DFT results

Calculations on monoclinic SnB$_{2}$O$_{5}$ (P2$_{1}$/c) with r2SCAN with the gap of HSE06, with independent particles yield a maximum principal long-wavelength index of refraction of 1.90 and an E$_{0}$ (Wemple-DiDomenico model) of 10.3 eV.
With r2SCAN+rVV10 with the gap of HSE06, with independent particles, we obtain for La2MgZrS6 (P21/c) a maximum principal long-wavelength index of refraction of 2.65 and an E$_{0}$ (Wemple-DiDomenico model) of 5.4 eV.
Calculations on Lu$_{3}$Ga$_{2}$Al$_{3}$O$_{12}$ garnet with r2SCAN with the gap of HSE06, with independent particles yield a maximum principal long-wavelength index of refraction of 1.85 and an E$_{0}$ (Wemple-DiDomenico model) of 12.0 eV.
With r2SCAN with the gap of HSE06, with independent particles, we obtain for tetragonal ThTiO$_{4}$ (I4$_{1}$/a) a maximum principal long-wavelength index of refraction of 2.12 and an E$_{0}$ (Wemple-DiDomenico model) of 9.1 eV.